DFT results

AlAs3Ga3P in Pmm2 | HSE06 hybrid DFT | computed band gap: 1.80 eV
BiInNi in P6_3mc | DFT (PBEsol) | density of states within about 0.2 eV of the Fermi level: 0.565 states/eV per atom